Relaxed structures from a DFT study of these cases:
- C on O's site with added H near the interface of amorphous Al2O3 on bixbyite In2O3(001)
- C on O's site near the interface of amorphous Al2O3 on bixbyite In2O3(001)

They can include metastable forms and reference structures, such as a clean host or a free molecule. Learned potentials proposed many of the starting structures, and made any amorphous part.

A periodic cell (Al44CHIn48O137, net moment 1 μB), relaxed in r2SCAN:
231
Lattice="10.1571 0 0 0 10.1571 0 0 0 26.5713" pbc="T T T"
O 6.56 4.018 0.117
O 1.952 4.525 0.196
O 3.865 9.415 0.326
In 2.642 7.72 0.917
In 0.087 4.938 1.026
In 7.873 2.667 1.135
In 7.583 7.711 1.134
In 0.197 9.793 1.065
In 5.26 0.533 1.248
In 2.702 2.796 1.179
In 5.29 5.389 1.175
O 9.299 1.209 2.092
O 1.175 6.41 2.119
O 6.295 9.067 2.118
O 4.191 4.001 2.217
O 3.978 6.756 2.29
O 1.704 9.126 2.398
O 3.636 1.318 2.521
O 8.748 4.12 2.471
O 6.746 6.292 2.49
O 9.053 8.626 2.457
O 6.485 1.709 2.62
O 1.364 3.61 2.639
In 7.81 0.095 3.314
In 2.639 5.219 3.288
In 0.466 7.733 3.634
In 5.489 7.721 3.631
In 4.896 2.654 3.745
In 9.97 2.66 3.661
In 2.639 0.135 3.962
In 7.767 5.202 4.027
O 3.982 8.697 4.722
O 1.331 1.688 4.813
O 6.423 3.658 4.813
O 9.085 6.785 4.78
O 6.765 9.166 4.829
O 8.725 1.253 4.856
O 3.637 4.123 4.892
O 1.716 6.333 4.858
O 9.19 4.012 5.244
O 6.296 6.417 5.211
O 1.229 9.093 5.192
O 4.074 1.314 5.255
In 0.137 0.482 6.207
In 2.669 2.69 6.205
In 7.76 2.682 6.212
In 5.203 4.882 6.223
In 0.14 5.564 6.195
In 2.656 7.759 6.192
In 7.731 7.759 6.177
In 5.206 9.945 6.172
O 9.15 9.11 7.145
O 6.304 1.352 7.157
O 1.252 4.035 7.191
O 4.087 6.426 7.186
O 8.708 6.343 7.529
O 3.623 9.194 7.507
O 1.7 1.277 7.559
O 9.096 1.717 7.635
O 6.783 4.112 7.55
O 1.321 6.793 7.617
O 6.39 8.732 7.59
O 4.006 3.651 7.661
In 7.708 0.161 8.361
In 2.668 5.234 8.417
In 0.483 2.709 8.744
In 4.855 7.789 8.728
In 9.921 7.765 8.709
In 5.557 2.701 8.768
In 2.674 0.165 9.07
In 7.754 5.242 9.081
O 6.403 6.821 9.831
O 1.274 8.786 9.792
O 6.783 1.288 9.928
O 3.997 1.738 9.926
O 9.107 3.671 9.866
O 8.644 9.189 9.892
O 1.703 4.137 9.982
O 3.614 6.383 9.953
O 1.232 1.383 10.326
O 6.353 4.069 10.303
O 9.189 6.436 10.315
O 4.102 9.158 10.265
In 0 10.024 11.154
In 5.189 0.535 11.323
In 2.682 2.703 11.343
In 7.777 2.729 11.274
In 0.132 4.881 11.309
In 5.252 5.623 11.289
In 2.664 7.792 11.25
In 7.722 7.775 11.279
H 2.089 0.066 12.03
O 4.133 4.063 12.174
O 6.298 9.14 12.227
O 9.178 1.38 12.351
O 1.209 6.408 12.373
O 6.439 1.823 12.63
O 6.823 6.372 12.618
O 9.155 8.781 12.608
C 1.866 9.322 12.612
O 8.76 4.12 12.661
O 4.048 6.869 12.684
O 1.37 3.641 12.77
O 3.67 1.362 12.857
In 7.689 0.15 13.416
In 2.732 5.287 13.403
In 4.951 2.793 13.833
In 0.45 7.776 13.823
In 9.994 2.743 13.937
In 5.502 7.77 13.944
In 7.91 5.344 14.175
In 2.562 0.124 14.421
O 3.895 4.34 14.842
O 8.95 7.029 14.889
O 6.991 8.99 14.866
O 6.741 3.605 15.072
O 4.18 9.059 15.083
O 8.678 1.148 15.196
O 5.791 1.304 15.204
O 1.046 1.483 15.179
O 6.144 6.188 15.271
O 2.118 6.33 15.258
O 9.38 4.199 15.375
O 1.08 8.923 15.513
Al 7.259 2.035 15.788
Al 7.996 8.105 15.945
Al 4.79 0.204 16.101
Al 10.119 0.213 16.147
Al 6.011 4.752 16.237
O 3.326 1.191 16.329
Al 3.097 5.002 16.308
O 1.652 3.938 16.477
Al 1.703 7.377 16.681
Al 1.895 2.143 16.802
Al 0.089 4.813 16.772
O 9.098 9.098 16.956
O 4.645 4.109 17.167
O 0.169 6.541 17.262
O 7.036 7.642 17.349
O 7.468 4.893 17.376
O 5.658 9.995 17.546
O 0.597 1.12 17.594
O 7.342 2.105 17.554
O 3.032 6.265 17.609
O 1.429 8.577 18.031
Al 8.02 3.516 18.425
O 9.793 3.985 18.387
Al 7.462 6.323 18.387
Al 9.833 8.138 18.36
O 2.425 2.818 18.544
Al 5.871 8.433 18.493
Al 4.151 3.238 18.609
Al 6.544 0.876 18.721
O 4.185 8.231 18.96
O 5.948 6.511 19.24
Al 0.721 0.71 19.323
Al 3.788 6.425 19.312
Al 2.578 8.764 19.328
O 5.006 1.835 19.39
O 8.766 6.97 19.433
Al 1.09 3.592 19.49
O 6.829 9.429 19.588
O 6.903 3.933 19.706
O 4.199 4.594 19.72
O 9.726 9.515 19.658
O 2.423 0.289 19.802
O 7.704 1.464 20.038
O 2.196 7.253 20.136
O 0.268 2.185 20.231
O 1.813 4.722 20.641
Al 5.898 5.294 20.61
Al 8.21 9.868 20.682
Al 3.937 1.014 20.783
Al 6.494 2.576 20.919
O 4.383 6.356 21.207
Al 8.499 6.828 21.244
O 3.094 2.434 21.541
Al 3.622 4.224 21.504
Al 1.555 6.309 21.469
O 5.555 1.214 21.738
Al 9.309 2.292 21.661
O 7.254 5.721 21.694
O 5.437 3.933 21.785
O 7.849 8.405 21.807
O 3.733 9.486 21.774
O 9.995 6.17 21.955
O 9.137 0.554 22.053
O 7.781 2.995 22.089
Al 3.998 7.728 22.228
O 0.214 3.399 22.596
O 2.353 7.309 22.76
O 1.465 0.937 22.944
Al 1.898 2.808 22.931
Al 6.901 4.23 23.086
O 2.799 4.477 23.078
Al 2.916 10.143 23.19
Al 10.143 0.048 23.412
Al 9.934 4.984 23.377
Al 6.919 8.302 23.363
Al 5.71 1.177 23.486
O 5.201 7.76 23.534
O 0.095 8.535 23.93
O 6.88 10.02 23.998
O 4.084 0.906 24.119
O 8.407 4.686 24.133
O 6.152 2.725 24.159
O 6.092 5.391 24.15
O 7.936 7.364 24.424
O 0.868 5.841 24.5
Al 1.735 7.639 24.489
O 2.495 9.291 24.619
O 1.705 3.001 24.702
O 9.476 1.014 24.797
Al 4.842 6.37 24.907
Al 2.415 4.785 25.035
Al 7.473 5.777 25.258
O 3.133 6.769 25.349
Al 7.906 0.333 25.393
Al 9.435 7.754 25.387
Al 0.457 2.18 25.613
Al 5.324 3.222 25.63
O 4.208 4.598 25.563
Al 3.209 0.42 25.743
O 6.043 6.744 26.279
O 0.872 8.032 26.294
O 8.598 9.123 26.31
O 4.227 1.958 26.43
O 6.917 1.171 26.515
O 8.792 6.317 26.52
O 1.576 1.085 26.557
O 9.58 3.182 26.56

A periodic cell (Al44CHIn48O137, charge +1), relaxed in r2SCAN:
231
Lattice="10.1571 0 0 0 10.1571 0 0 0 26.5713" pbc="T T T"
O 6.487 4.034 0.125
O 1.962 4.528 0.256
O 3.872 9.475 0.343
In 2.678 7.767 0.93
In 0.212 9.832 1.048
In 7.873 2.697 1.096
In 0.081 4.969 1.051
In 7.589 7.757 1.129
In 5.29 0.571 1.229
In 2.698 2.792 1.215
In 5.333 5.437 1.241
O 9.309 1.238 2.08
O 1.199 6.434 2.121
O 6.292 9.092 2.132
O 4.193 4.038 2.224
O 3.997 6.802 2.345
O 1.717 9.165 2.412
O 3.655 1.331 2.54
O 8.74 4.132 2.465
O 6.778 6.34 2.518
O 9.066 8.659 2.461
O 6.5 1.738 2.611
O 1.369 3.628 2.671
In 7.816 0.119 3.297
In 2.647 5.239 3.295
In 0.48 7.756 3.62
In 4.904 2.66 3.734
In 9.969 2.664 3.651
In 5.499 7.756 3.666
In 2.653 0.148 3.978
In 7.779 5.211 4.027
O 1.334 1.688 4.811
O 6.436 3.653 4.804
O 9.107 6.794 4.768
O 3.997 8.718 4.833
O 6.772 9.192 4.836
O 8.727 1.258 4.856
O 3.641 4.105 4.896
O 1.726 6.349 4.861
O 9.19 4.014 5.241
O 6.311 6.422 5.231
O 1.244 9.099 5.216
O 4.091 1.313 5.28
In 7.77 7.778 6.143
In 0.132 0.491 6.201
In 2.673 2.677 6.205
In 7.765 2.679 6.209
In 5.219 4.84 6.192
In 0.148 5.561 6.17
In 2.629 7.778 6.22
In 5.226 9.966 6.21
O 4.064 6.381 7.102
O 6.322 1.349 7.19
O 1.252 4.024 7.178
O 9.157 9.118 7.156
O 1.707 1.252 7.546
O 6.774 4.101 7.549
O 8.704 6.334 7.516
O 9.093 1.722 7.632
O 1.318 6.776 7.608
O 6.434 8.732 7.577
O 4.005 3.636 7.686
O 3.695 9.161 7.763
In 7.732 0.177 8.405
In 2.659 5.22 8.385
In 4.963 7.618 8.55
In 0.47 2.727 8.721
In 9.894 7.747 8.691
In 5.554 2.677 8.788
In 2.574 0.19 9.15
In 7.762 5.22 9.071
O 1.302 8.686 9.737
O 6.414 6.83 9.824
O 4.004 1.644 9.947
O 9.097 3.666 9.855
O 3.667 6.479 9.864
O 8.685 9.19 9.912
O 6.753 1.268 9.972
O 1.711 4.202 9.987
O 1.178 1.448 10.284
O 6.346 4.071 10.297
O 9.17 6.434 10.317
In 2.502 7.621 11.192
In 0.048 9.981 11.212
In 2.669 2.731 11.345
In 7.772 2.706 11.276
In 0.088 4.868 11.305
In 5.248 5.635 11.284
In 7.72 7.798 11.291
O 3.186 9.607 11.376
In 5.104 0.64 11.517
O 4.103 4.116 12.134
O 6.226 9.16 12.173
H 1.73 0.575 12.394
O 9.166 1.368 12.354
O 1.157 6.462 12.372
C 2.019 9.667 12.366
O 8.718 4.125 12.642
O 6.779 6.398 12.61
O 3.97 6.898 12.631
O 6.452 1.862 12.696
O 1.325 3.685 12.741
O 9.112 8.762 12.654
O 3.678 1.548 12.956
In 7.676 0.146 13.43
In 2.709 5.291 13.397
In 9.983 2.727 13.932
In 4.973 2.842 13.935
In 0.365 7.732 13.874
In 5.47 7.749 13.935
In 7.862 5.322 14.167
In 2.627 0.062 14.401
O 3.847 4.353 14.822
O 6.978 8.963 14.847
O 8.887 6.988 14.907
O 1.059 1.446 15.116
O 6.725 3.598 15.126
O 4.202 9.001 15.11
O 8.677 1.144 15.198
O 5.805 1.26 15.245
O 2.09 6.327 15.235
O 9.35 4.187 15.332
O 6.106 6.163 15.255
O 1.075 8.932 15.432
Al 7.26 2.013 15.817
Al 7.972 8.1 15.966
Al 4.809 0.144 16.144
Al 10.121 0.21 16.11
O 3.337 1.144 16.289
Al 6.04 4.78 16.298
Al 3.064 4.951 16.304
O 1.614 3.892 16.414
Al 1.911 2.107 16.745
Al 0.06 4.79 16.729
Al 1.682 7.311 16.697
O 9.123 9.084 16.932
O 4.636 4.099 17.126
O 0.121 6.522 17.212
O 7.481 4.896 17.41
O 7.049 7.615 17.371
O 0.625 1.096 17.552
O 7.33 2.073 17.577
O 2.871 6.15 17.636
O 5.608 9.912 17.624
O 1.47 8.531 18.019
O 9.782 3.951 18.324
Al 8.019 3.487 18.436
Al 7.598 6.341 18.421
Al 9.869 8.155 18.373
O 2.459 2.794 18.471
Al 4.182 3.213 18.576
Al 5.862 8.311 18.61
Al 6.54 0.827 18.748
O 4.146 8.017 18.993
Al 0.76 0.72 19.291
O 5.027 1.829 19.389
Al 1.106 3.599 19.373
Al 3.386 6.248 19.407
O 6.211 6.606 19.415
Al 2.599 8.733 19.363
O 8.908 6.969 19.46
O 6.833 9.414 19.632
O 9.751 9.545 19.623
O 6.94 3.923 19.732
O 4.296 4.585 19.66
O 2.464 0.286 19.77
O 7.736 1.461 20.057
O 0.309 2.207 20.182
O 1.897 4.876 20.285
O 2.101 7.329 20.29
Al 5.95 5.324 20.61
Al 8.251 9.838 20.684
Al 3.943 1.027 20.78
Al 6.495 2.579 20.928
O 4.292 6.282 21.219
Al 8.576 6.792 21.267
Al 3.689 4.259 21.429
O 3.108 2.491 21.514
Al 9.269 2.277 21.573
Al 1.666 6.18 21.643
O 5.546 1.233 21.739
O 7.314 5.689 21.748
O 5.451 3.957 21.795
O 7.915 8.377 21.815
O 3.747 9.506 21.773
O 9.181 0.547 22.029
O 10.059 6.122 22.007
O 7.766 2.96 22.116
Al 3.999 7.735 22.203
O 0.159 3.397 22.515
O 2.513 4.688 22.727
Al 1.839 2.864 22.822
O 1.501 0.981 22.943
O 2.403 7.367 22.859
Al 6.941 4.244 23.092
Al 2.942 0.005 23.202
Al 6.952 8.297 23.349
Al 0.018 0.081 23.405
Al 9.957 4.962 23.407
Al 5.741 1.192 23.483
O 5.225 7.749 23.498
O 0.113 8.574 23.954
O 6.91 10.025 23.98
O 4.119 0.924 24.127
O 6.17 2.737 24.168
O 8.435 4.675 24.178
O 6.124 5.398 24.175
O 7.952 7.376 24.444
Al 1.757 7.715 24.535
O 1.677 3.147 24.606
O 0.854 5.885 24.568
O 2.492 9.363 24.656
O 9.503 1.055 24.787
Al 4.837 6.376 24.889
Al 2.336 4.873 25.133
O 4.119 4.602 25.329
Al 7.492 5.795 25.266
Al 7.935 0.353 25.371
O 3.14 6.827 25.444
Al 9.454 7.771 25.392
Al 0.478 2.254 25.569
Al 5.275 3.281 25.575
Al 3.233 0.479 25.745
O 6.023 6.749 26.294
O 0.879 8.083 26.329
O 8.613 9.148 26.308
O 4.228 2.015 26.434
O 1.599 1.175 26.532
O 6.949 1.172 26.514
O 8.793 6.341 26.548
O 9.597 3.227 26.551

A periodic cell (Al44CHIn48O137, charge +1), relaxed in r2SCAN:
231
Lattice="10.1571 0 0 0 10.1571 0 0 0 26.5713" pbc="T T T"
O 6.516 4.066 0.089
O 1.968 4.534 0.259
O 3.89 9.483 0.333
In 2.685 7.784 0.931
In 0.216 9.841 1.041
In 7.886 2.715 1.095
In 0.092 4.981 1.061
In 7.603 7.771 1.125
In 5.297 0.591 1.23
In 2.711 2.805 1.214
In 5.35 5.451 1.242
O 9.324 1.259 2.068
O 1.205 6.458 2.123
O 6.318 9.119 2.114
O 4.21 4.049 2.203
O 4.012 6.811 2.321
O 9.078 8.678 2.449
O 1.728 9.19 2.385
O 3.673 1.362 2.522
O 8.747 4.155 2.461
O 6.796 6.358 2.508
O 6.514 1.767 2.604
O 1.381 3.658 2.661
In 7.837 0.147 3.293
In 2.661 5.272 3.286
In 9.984 2.7 3.649
In 0.491 7.791 3.62
In 5.527 7.786 3.641
In 4.929 2.705 3.735
In 2.666 0.189 3.956
In 7.807 5.256 4.033
O 4.013 8.762 4.713
O 8.752 1.298 4.841
O 1.36 1.742 4.801
O 6.451 3.717 4.8
O 9.12 6.842 4.783
O 6.806 9.223 4.829
O 3.669 4.18 4.875
O 1.743 6.389 4.861
O 9.224 4.066 5.238
O 6.335 6.476 5.218
O 1.253 9.145 5.174
O 4.105 1.378 5.252
In 0.17 0.533 6.182
In 7.788 2.733 6.182
In 2.697 2.757 6.189
In 5.228 4.942 6.199
In 0.173 5.628 6.191
In 2.683 7.821 6.169
In 7.777 7.814 6.178
In 5.234 10 6.158
O 6.344 1.4 7.14
O 1.288 4.112 7.184
O 4.115 6.485 7.172
O 9.213 9.156 7.164
O 1.722 1.335 7.534
O 6.821 4.17 7.527
O 8.759 6.403 7.546
O 3.644 9.242 7.476
O 9.118 1.77 7.605
O 4.031 3.739 7.642
O 1.362 6.877 7.631
O 6.43 8.785 7.58
In 7.759 0.201 8.325
In 2.708 5.33 8.421
In 0.486 2.783 8.688
In 5.595 2.765 8.703
In 4.902 7.808 8.693
In 9.983 7.815 8.739
In 2.705 0.211 9.025
In 7.784 5.284 9.064
O 4.047 1.782 9.803
O 6.446 6.846 9.823
O 6.87 1.355 9.891
O 9.127 3.721 9.861
O 1.33 8.843 9.924
O 8.667 9.222 9.897
O 1.722 4.22 9.952
O 3.633 6.481 9.999
O 4.215 9.207 10.153
O 1.222 1.453 10.254
O 6.362 4.103 10.289
O 9.229 6.48 10.333
In 0.003 10.108 11.109
In 5.319 0.529 11.154
In 2.704 2.75 11.187
In 5.241 5.647 11.249
In 7.774 2.78 11.274
In 0.163 4.933 11.288
In 7.765 7.779 11.285
In 2.818 8.08 11.39
O 4.158 3.996 12.166
O 6.36 9.144 12.196
O 3.559 1.044 12.414
O 9.153 1.396 12.36
O 1.271 6.542 12.383
H 1.604 0.401 12.461
O 6.381 1.81 12.617
O 8.774 4.141 12.637
O 6.807 6.373 12.614
O 9.306 8.801 12.629
C 2.595 10.093 12.617
O 1.373 3.657 12.693
O 4.053 6.869 12.711
In 7.712 0.109 13.408
In 2.742 5.278 13.358
In 4.92 2.733 13.832
In 10.035 2.731 13.914
In 0.267 7.519 13.919
In 5.508 7.706 13.995
In 7.785 5.229 14.157
In 2.475 9.949 14.716
O 3.676 4.107 14.788
O 8.765 6.915 14.932
O 6.975 8.955 14.872
O 6.655 3.508 15.099
O 8.577 1.074 15.215
O 5.656 1.204 15.21
O 0.959 1.391 15.198
O 6.004 6.036 15.24
O 9.301 4.125 15.321
O 2.068 6.24 15.256
O 4.185 8.822 15.283
O 0.89 8.808 15.459
Al 7.145 1.929 15.799
Al 7.927 8.066 16.005
Al 4.761 0.056 16.189
Al 9.979 0.193 16.16
Al 6.005 4.681 16.31
Al 3.004 4.829 16.288
O 3.24 0.991 16.388
O 1.532 3.809 16.447
Al 1.831 2.032 16.798
Al 10.134 4.693 16.75
Al 1.637 7.152 16.763
O 9.043 9.043 17.003
O 4.579 4.011 17.108
O 0.05 6.424 17.213
O 7.447 4.813 17.41
O 6.986 7.525 17.364
O 0.542 1.029 17.61
O 7.242 2.014 17.557
O 5.612 9.854 17.634
O 2.817 6.023 17.655
O 1.429 8.435 18.02
O 9.722 3.865 18.347
Al 7.569 6.265 18.421
Al 9.827 8.118 18.412
O 2.412 2.734 18.491
Al 7.964 3.392 18.453
Al 4.136 3.155 18.588
Al 5.834 8.244 18.625
Al 6.499 0.772 18.765
O 4.11 7.948 18.967
Al 0.726 0.675 19.347
O 4.976 1.762 19.383
Al 1.066 3.559 19.388
Al 3.329 6.171 19.421
O 6.192 6.555 19.424
Al 2.573 8.678 19.355
O 8.873 6.921 19.463
O 6.892 3.879 19.732
O 4.264 4.527 19.668
O 6.8 9.361 19.653
O 9.729 9.491 19.667
O 2.432 0.227 19.773
O 7.705 1.431 20.027
O 0.293 2.17 20.224
O 1.858 4.854 20.268
O 2.079 7.291 20.302
Al 5.928 5.288 20.623
Al 8.218 9.804 20.704
Al 3.928 0.982 20.788
Al 6.488 2.548 20.941
O 4.274 6.241 21.22
Al 8.557 6.758 21.279
Al 3.689 4.214 21.443
O 3.098 2.454 21.519
Al 9.277 2.257 21.623
O 5.543 1.201 21.74
O 7.302 5.647 21.746
Al 1.65 6.146 21.66
O 5.44 3.921 21.806
O 7.897 8.344 21.827
O 3.737 9.479 21.774
O 9.151 0.524 22.043
O 10.042 6.093 22.016
O 7.763 2.939 22.112
Al 3.986 7.703 22.203
O 0.155 3.379 22.548
O 2.499 4.662 22.708
Al 1.837 2.84 22.836
O 1.486 0.957 22.934
O 2.393 7.343 22.865
Al 6.938 4.224 23.101
Al 2.929 10.138 23.203
Al 0.007 0.059 23.413
Al 9.946 4.946 23.429
Al 6.942 8.276 23.368
Al 5.731 1.173 23.488
O 5.216 7.731 23.493
O 0.106 8.553 23.949
O 6.901 10.01 23.989
O 4.104 0.915 24.114
O 6.169 2.721 24.161
O 8.424 4.65 24.187
O 6.119 5.386 24.17
O 7.948 7.348 24.448
Al 1.752 7.703 24.547
O 1.692 3.132 24.613
O 0.855 5.864 24.568
O 2.485 9.354 24.663
O 9.504 1.053 24.785
Al 4.833 6.365 24.889
Al 2.338 4.868 25.143
O 4.117 4.594 25.31
Al 7.478 5.765 25.29
Al 7.932 0.357 25.374
O 3.138 6.818 25.443
Al 9.446 7.758 25.394
Al 0.482 2.251 25.575
Al 5.284 3.286 25.568
Al 3.235 0.482 25.745
O 6.02 6.751 26.284
O 0.877 8.069 26.318
O 8.614 9.148 26.296
O 4.237 2.022 26.419
O 1.605 1.173 26.528
O 6.955 1.192 26.508
O 9.608 3.24 26.544
O 8.794 6.337 26.551

A periodic cell (Al44CHIn48O137, charge +1), relaxed in r2SCAN:
231
Lattice="10.1571 0 0 0 10.1571 0 0 0 26.5713" pbc="T T T"
O 6.514 4.079 0.081
O 1.964 4.537 0.258
O 3.891 9.488 0.328
In 2.688 7.785 0.93
In 0.219 9.843 1.039
In 7.886 2.723 1.089
In 0.092 4.99 1.058
In 7.605 7.777 1.129
In 5.3 0.592 1.226
In 2.713 2.809 1.214
In 5.354 5.459 1.246
O 9.328 1.263 2.059
O 1.214 6.46 2.122
O 6.321 9.123 2.121
O 4.217 4.051 2.199
O 4.018 6.816 2.327
O 9.087 8.679 2.449
O 1.737 9.191 2.383
O 3.683 1.363 2.518
O 8.755 4.157 2.458
O 6.805 6.359 2.511
O 6.525 1.768 2.598
O 1.389 3.663 2.662
In 7.847 0.148 3.29
In 2.672 5.271 3.288
In 9.997 2.696 3.644
In 0.507 7.791 3.62
In 4.944 2.705 3.726
In 5.544 7.782 3.652
In 2.694 0.175 3.952
In 7.825 5.255 4.035
O 4.038 8.76 4.727
O 8.773 1.292 4.835
O 1.381 1.726 4.78
O 6.473 3.706 4.796
O 9.141 6.842 4.783
O 6.832 9.217 4.836
O 3.687 4.171 4.87
O 1.76 6.385 4.865
O 4.144 1.363 5.244
O 9.24 4.063 5.236
O 6.366 6.472 5.224
O 1.28 9.134 5.176
In 0.192 0.524 6.174
In 2.722 2.725 6.167
In 7.809 2.718 6.183
In 5.26 4.925 6.189
In 0.189 5.627 6.192
In 2.708 7.817 6.176
In 7.811 7.816 6.185
In 5.281 10.002 6.173
O 4.149 6.476 7.146
O 6.397 1.38 7.162
O 1.303 4.08 7.155
O 9.25 9.15 7.177
O 1.758 1.304 7.508
O 6.845 4.162 7.529
O 3.702 9.225 7.497
O 9.146 1.762 7.594
O 4.064 3.695 7.618
O 8.789 6.403 7.551
O 1.39 6.865 7.642
O 6.493 8.791 7.606
In 2.731 5.269 8.341
In 7.846 0.188 8.402
In 5.631 2.737 8.702
In 0.504 2.757 8.677
In 4.97 7.791 8.673
In 10.005 7.837 8.763
In 2.73 0.198 9.027
In 7.818 5.274 9.063
O 4.081 1.753 9.803
O 6.504 6.855 9.833
O 6.865 1.314 9.915
O 9.142 3.692 9.858
O 1.726 4.247 9.932
O 3.761 6.314 9.898
O 1.418 8.776 9.911
O 8.847 9.283 9.99
O 1.268 1.46 10.202
O 4.182 9.122 10.213
O 6.407 4.071 10.287
O 9.253 6.471 10.331
In 2.775 7.718 11.108
In 5.283 0.511 11.178
In 2.702 2.777 11.152
In 7.806 2.721 11.275
In 0.146 4.909 11.28
In 5.338 5.612 11.261
In 7.838 7.837 11.277
In 0.373 10.104 11.424
O 4.168 4.01 12.162
O 6.367 9.15 12.196
O 1.282 6.56 12.345
O 3.436 1.141 12.407
O 9.189 1.398 12.41
H 3.07 9.282 12.52
C 2.45 0.041 12.61
O 6.364 1.797 12.62
O 8.747 4.148 12.632
O 6.828 6.416 12.611
O 4.037 6.878 12.638
O 1.36 3.692 12.686
O 9.317 8.775 12.71
In 2.741 5.285 13.347
In 7.737 0.104 13.407
In 4.901 2.751 13.821
In 10.014 2.768 13.918
In 0.286 7.487 13.975
In 5.485 7.749 13.952
In 7.764 5.253 14.155
In 2.369 10.065 14.712
O 3.652 4.14 14.791
O 6.936 8.98 14.876
O 8.741 6.926 14.957
O 6.628 3.533 15.092
O 8.526 1.078 15.243
O 5.594 1.244 15.218
O 0.888 1.446 15.248
O 5.95 6.06 15.208
O 1.986 6.281 15.219
O 4.116 8.89 15.189
O 9.282 4.163 15.319
O 0.878 8.827 15.501
Al 7.095 1.944 15.797
Al 7.889 8.087 16.005
Al 4.7 0.074 16.168
Al 9.919 0.225 16.199
Al 5.965 4.711 16.292
Al 2.974 4.852 16.291
O 3.185 1.021 16.401
O 1.504 3.845 16.461
Al 1.602 7.216 16.749
Al 1.782 2.064 16.831
Al 10.105 4.732 16.756
O 9 9.056 17.021
O 4.544 4.037 17.107
O 0.031 6.459 17.226
O 7.407 4.837 17.398
O 6.938 7.537 17.354
O 0.495 1.055 17.641
O 7.195 2.037 17.554
O 2.797 6.076 17.623
O 5.56 9.868 17.614
O 1.396 8.467 18.041
O 9.684 3.889 18.344
Al 7.925 3.415 18.441
Al 7.528 6.284 18.418
Al 9.797 8.13 18.422
O 2.376 2.759 18.501
Al 4.104 3.175 18.586
Al 5.794 8.262 18.615
Al 6.455 0.786 18.753
O 4.073 7.97 18.97
Al 0.688 0.689 19.371
O 4.938 1.779 19.378
Al 1.025 3.582 19.393
Al 3.296 6.197 19.41
O 6.152 6.574 19.42
Al 2.542 8.704 19.37
O 8.834 6.934 19.463
O 6.76 9.377 19.64
O 6.858 3.899 19.725
O 4.226 4.55 19.663
O 9.693 9.502 19.681
O 2.397 0.251 19.791
O 7.663 1.44 20.02
O 0.258 2.194 20.235
O 1.819 4.88 20.26
O 2.051 7.309 20.308
Al 5.899 5.308 20.621
Al 8.175 9.825 20.701
Al 3.901 1.002 20.791
Al 6.463 2.565 20.934
O 4.248 6.255 21.222
Al 8.529 6.776 21.28
Al 3.665 4.236 21.441
O 3.075 2.475 21.519
Al 9.255 2.276 21.638
O 5.518 1.218 21.737
O 7.274 5.665 21.743
Al 1.624 6.164 21.662
O 5.415 3.938 21.801
O 7.864 8.361 21.824
O 3.716 9.491 21.773
O 9.12 0.541 22.045
O 10.015 6.111 22.02
O 7.739 2.96 22.102
Al 3.966 7.716 22.207
O 0.135 3.392 22.562
O 2.472 4.68 22.703
Al 1.819 2.853 22.835
O 1.466 0.966 22.928
O 2.373 7.358 22.869
Al 6.917 4.242 23.096
Al 2.909 10.149 23.204
Al 10.144 0.069 23.408
Al 9.926 4.963 23.432
Al 6.921 8.289 23.371
Al 5.714 1.186 23.486
O 5.195 7.745 23.497
O 0.09 8.565 23.949
O 6.885 10.023 23.99
O 4.088 0.926 24.111
O 6.153 2.736 24.155
O 8.404 4.663 24.184
O 6.103 5.402 24.168
O 7.932 7.36 24.448
O 1.689 3.136 24.612
O 0.841 5.872 24.572
Al 1.738 7.715 24.551
O 2.47 9.366 24.665
O 9.494 1.062 24.785
Al 4.819 6.377 24.892
Al 2.327 4.874 25.141
O 4.106 4.605 25.307
Al 7.462 5.774 25.292
Al 7.923 0.365 25.372
O 3.125 6.829 25.446
Al 9.432 7.768 25.392
Al 0.478 2.257 25.574
Al 5.275 3.298 25.567
Al 3.23 0.49 25.744
O 6.009 6.761 26.286
O 0.866 8.076 26.319
O 8.604 9.157 26.297
O 4.234 2.029 26.417
O 1.602 1.181 26.529
O 6.949 1.206 26.504
O 9.604 3.252 26.538
O 8.785 6.345 26.549
